Nb(Hf) substitutional point defect at the 180° domain wall with (100) wall plane in FE orthorhombic Pca2_1 HfO₂, tetragonal motif maintained across the boundary, polar layers not offset, defect with charge +1 at (0, 0, 0) in the paraelectric parent cell, 51 Å² of boundary per defect
functional: r²SCAN+rVV10
d_min(Nb) at the lowest-energy domain-wall site: 1.90 angstrom
Bader atomic charge of Nb in the minimum-energy configuration at the domain wall: 2.88 e
d_min(Nb) in the preferred domain: 1.90 angstrom
net atomic charge of Nb from Bader analysis, preferred domain: 2.89 e